Simulation summary

crystal  space group  theory  remark  result
K$_{6}$FeBr$_{8}$  I4/mmm  r²SCAN+U+rVV10  -  mean Fe spin magnetic moment including the spin polarization it induces 4 μB
TiV$_{2}$Sb  P4$_{2}$/mmc  r²SCAN  With all its spins parallel, the crystal lies 40 meV per spin above this order in r2SCAN, which is far less than in the model. So its spins don't follow the model, and none of these values can be relied on  mean V spin magnetic moment including the spin polarization it induces 1.35 μB
Sr2LuReO6  P21/c  r²SCAN  -  mean Re spin magnetic moment including the spin polarization it induces 2 μB
CuH3O7STb  Pnma  r²SCAN+U  -  mean Cu spin magnetic moment including the spin polarization it induces 1 μB
LiNiO$_{2}$  C2/m  r²SCAN+U  -  mean Ni spin magnetic moment including the spin polarization it induces 1 μB
Ca$_{2}$YWO$_{6}$  P2$_{1}$/c  r²SCAN+U  -  mean W spin magnetic moment including the spin polarization it induces 1 μB
Rb$_{2}$VO$_{3}$  Cmcm  r²SCAN+U  -  mean V spin magnetic moment including the spin polarization it induces 1 μB
CaIrSiO$_{6}$  P-31c  r²SCAN  -  mean Ir spin magnetic moment including the spin polarization it induces 3 μB
BaLaNiNbO$_{6}$  P1  r²SCAN+U  -  mean Ni spin magnetic moment including the spin polarization it induces 2 μB
CaY$_{12}$Ni$_{6}$  Im-3  r²SCAN  -  mean Ca spin magnetic moment including the spin polarization it induces 1.1 μB
V6PdAl  Pm-3  r²SCAN  With all its spins parallel, the crystal lies 8.0 meV per spin above this order in r2SCAN, which is far less than in the model. So its spins don't follow the model, and none of these values can be relied on  mean V spin magnetic moment including the spin polarization it induces 0.97 μB
Ti$_{2}$VIr  P4$_{2}$/mmc  r²SCAN  -  mean Ti spin magnetic moment including the spin polarization it induces 0.35 μB
V$_{6}$NiAu  Pm-3  r²SCAN  With all its spins parallel, the crystal lies 15 meV per spin above this order in r2SCAN, which is far less than in the model. So its spins don't follow the model, and none of these values can be relied on  mean V spin magnetic moment including the spin polarization it induces 1.09 μB
K$_{2}$Na$_{4}$Co$_{2}$O$_{5}$  P4$_{2}$/mnm  r²SCAN  -  mean Co spin magnetic moment including the spin polarization it induces 2.87 μB
BaVAs$_{2}$O$_{8}$  P2$_{1}$/c  r²SCAN+U  -  mean V spin magnetic moment including the spin polarization it induces 1 μB
AgCuCr2O4  P-6m2  r²SCAN+U  -  mean Cr spin magnetic moment including the spin polarization it induces 3 μB